First-principles data

formula & symmetry & system & method & remark & result \\
\hline
indium zinc oxide (amorphous, 2 In per 1 Zn) & - & H atom (of a hydroxyl; nearest O at 1.012 and 1.61 Å; its O has In at 2.19 Å (which has 6 O), In at 2.22 Å (6 O), In at 2.25 Å (6 O)) at interstitial H (charge +1; as a hydroxyl; nearest metals In at 2.6 Å, In at 2.7 Å, In at 2.8 Å, In at 2.9 Å and In at 3.0 Å) & r²SCAN & such values missed their lab check, which had only other elements; a learned potential made the glass & quadrupole coupling C_Q of ²H 0.165 MHz; field-gradient asymmetry η 0.06 \\
bare WC(0001), ending in W & - & recoil ejection of W from the surface, kick along the outward normal to the W atom, which has 3 W-C bonds to the surface and is outermost, 0.88 nm² cell at 0 K, one trajectory after a recoil of 13.21 eV & r²SCAN molecular dynamics & - & rise of the W (at 15.29 fs) 0.55 Å; rise of the W (at 30.88 fs) 1.02 Å; rise of the W (at 49.08 fs) 1.50 Å; rise of the W (at 72.47 fs) 2.04 Å; rise of the W (at 98.46 fs) 2.55 Å; rise of the W (at 129.66 fs) 3.02 Å \\
antipolar orthorhombic (Pbca) HfO2 with Be on 3.12% of the cation sites and compensating vacancies on 1.56% of the O sites & - & clamped to the polar phase's (111) plane at -2% biaxial strain, in its own lowest orientation, one quasi-random Hf31BeO63 cell & PBEsol & not checked against measurements & calculated band gap (counting any defect levels) 3.66 eV \\
amorphous In-Ga-Zn oxide (In:Ga:Zn = 1:1:2) & - & H atom (neighbours Zn at 1.64 Å (which has 3 O), Ga at 2.02 Å (4 O); nearest O at 2.39 and 2.65 Å) at an O vacancy with one H 3.1 Å away (charge -1; as H on metal; the missing O was bonded to 1 In, 1 Ga and 2 Zn; the metals nearest to the vacant site are In at 1.7 Å, In at 2.1 Å, Zn at 2.2 Å, Ga at 2.7 Å and Zn at 3.2 Å) & HSE06 on r²SCAN geometries & such values missed their lab check, which had only other elements; a learned potential made the glass; metals trap two of the electrons, and in HSE06 such forms are almost never as stable as charge +1; includes a lasting rearrangement of the glass & quadrupole coupling C_Q of ²H 0.059 MHz; field-gradient asymmetry η 0.25 \\
amorphous multicomponent oxide with In, Ga and Zn cations in a mole ratio of 3:1:2 & - & Ga atom (bonded to 4 O; 3.60 Å from the defect) at an O vacancy (charge 0; the missing O was bonded to 2 In, 1 Ga and 1 Zn; nearest metals In at 1.7 Å, Ga at 1.8 Å, In at 2.7 Å, Zn at 2.7 Å and Ga at 3.6 Å) & r²SCAN & such values missed their lab check; a learned potential made the glass & quadrupole coupling C_Q of ⁷¹Ga 21.2 MHz; field-gradient asymmetry η 0.06 \\
amorphous In-Zn oxide (In:Zn = 5:1) & - & O atom (neighbours In at 2.02 Å (which has 5 O), In at 2.09 Å (5 O), In at 2.10 Å (3 O); 2.88 Å from the defect) at an O vacancy (charge 0; the missing O was bonded to 1 In and 2 Zn; nearest metals In at 1.7 Å, Zn at 1.7 Å, Zn at 2.6 Å, In at 3.5 Å and In at 3.6 Å), 1 eV broadening, energy scale calibrated to ZnO's measured peak & LAK with a full core hole on r²SCAN geometries & not checked against measurements; a learned potential made the glass & peak cross-section of the O K-edge absorption (1st of 4 peaks) 0.97 Mb; peak cross-section of the O K-edge absorption (2nd of 4 peaks) 0.62 Mb; peak cross-section of the O K-edge absorption (3rd of 4 peaks) 0.55 Mb; peak cross-section of the O K-edge absorption (4th of 4 peaks) 0.41 Mb \\
amorphous multicomponent oxide with In, Ga and Zn cations in a mole ratio of 3:1:1 & - & O atom (bonded to 1 In and 3 Ga at 1.93 to 2.41 Å), melt-quench model no. 7, without defects & HSE06 on r²SCAN geometries & such values missed their lab check; a learned potential made the glass; the sign means little, as η is near 1 & quadrupole coupling C_Q of ¹⁷O -2.06 MHz \\
amorphous multicomponent oxide with In, Ga and Zn cations in a mole ratio of 4:1:1 & - & O atom (bonded to 2 In and 1 Ga at 1.89 to 2.14 Å), melt-quench model no. 5, without defects & r²SCAN & such values missed their lab check; a learned potential made the glass & quadrupole coupling C_Q of ¹⁷O 4.84 MHz; field-gradient asymmetry η 0.55 \\
homogeneous gas-phase protolytic reaction between MoH2Cl2 and H2 producing MoH3Cl and HCl & - & - & ωB97X-D3(BJ) & - & reaction entropy at 298 K and 1 bar 16.1 J/(mol K); zero-point contribution to the reaction enthalpy 4.6 kJ/mol \\
solid Cr(C13H15)2 (C13H15 has SMILES CC(C)(C)[c-]1ccc2ccccc21) & - & molecular crystal, SG P21/c, 2 f.u./primitive cell & rev-vdW-DF2 & this method missed its lab check on differences between like compounds; this functional's sublimation energies depend on the pseudopotentials & static sublimation energy (no vibrations) 143.4 kJ/mol; sublimation enthalpy at 298 K 139.4 kJ/mol; energy to separate the crystal into unrelaxed molecules 145.5 kJ/mol; energy change of a free molecule on relaxing from its shape in the crystal -2.1 kJ/mol \\
BN & F-43m & nitrogen recoil atom, 32.6 eV PKA bonded to 4 B, 184-atom supercell, 0 K, recoil along [0.75 0.4 1], 54° from the direction to a bonded neighbor, impact parameter 0.9 Å relative to the N atom 2.4 Å ahead, single trajectory & PBEsol on r²SCAN geometries & not checked against measurements & energy stored in the relaxed damage 13.97 eV \\
Si3N4(0001) (beta phase) with surface concentrations of 6.0 × 10¹⁴ F/cm² and 6.0 × 10¹⁴ NH/cm² & - & ligand transfer F* + SOCl2 → Cl* + SOFCl, which hands Cl to a top Si atom (originally bonded to 3 N and 1 F), 1.50 nm² supercell & transition-state theory on RPBE//r²SCAN+rVV10 & r2SCAN+rVV10 missed its lab check on barriers; a lower path may exist & log10 of the rate of crossing the barrier in s⁻¹ (from the gas at 1 Torr, per free site, 150 °C) -39.0; log10 of the rate of crossing the barrier in s⁻¹ (from the gas at 1 Torr, per free site, 250 °C) -31.5; log10 of the rate of crossing the barrier in s⁻¹ (from the gas at 1 Torr, per free site, 350 °C) -26.3 \\
wurtzite AlN & - & Ta dopant on an Al site (Ta_Al), charge +1, spin 1/2, about Cs symmetry, nucleus: N with 3 Al at 1.89 to 1.90 Å and 1 Ta at 2.03 Å, 2.03 Å from the atom with the most spin & r²SCAN on HSE06 geometries & - & quadrupole coupling eQVzz/h of ¹⁴N 0.52 MHz; net spin on the atom (in its Voronoi cell) 0.063 electrons \\
diffusion of the interstitial N along the coincidence interface of Al3Sc(111) with two sheets of graphene & - & matched at 3:16 surface cells, rotated by 30°, graphene strained by 1.8% and 1.8% & rev-vdW-DF2 & the same calculation in r2SCAN missed its lab check; an idealized interface & migration barrier (along [10-1]) 0.81 eV; migration barrier (along [-12-1]) 0.81 eV; migration barrier in the easiest direction minus the bulk's -0.15 eV; migration barrier in the easiest direction minus the bulk's, plus the segregation energy -0.76 eV \\
glassy GeSe & - & reaction Ge-Ge + H2O → Ge-OH + H-Ge of one molecule with one Ge-Ge bond, representative site, bond length 2.47 Å, first shell of attacked Ge: 2 Se + 2 Ge, first shell of leaving Ge: 2 Se + 2 Ge at 91°, 102°, 151° to the bond & r²SCAN on r²SCAN+rVV10 geometries & the same calculation in r2SCAN+rVV10 missed its lab check on reaction energies; a learned potential made the glass & reaction energy (from the free gas and the empty glass, negative if favourable) 1.45 eV \\
HfO2(-111) (monoclinic, fluorinated surface, 18.3 F/nm²) & - & reaction Hf(OiPr)* + F* + iPrOH(g) → Hf(OiPr)2* + HF(g) at a top Hf atom (originally bonded to 6 F; already out on the surface, 6.3 Å from its lattice site), on a reconstructed surface, cell area 1.31 nm² & rev-vdW-DF2//r²SCAN+rVV10 & not checked against measurements; a state may be metastable; includes a rearrangement of the surface; the surface has many rebuilt forms, and lower ones may exist; the surface is metastable, as it has a lower form & reaction energy of the ligand's uptake -0.18 eV \\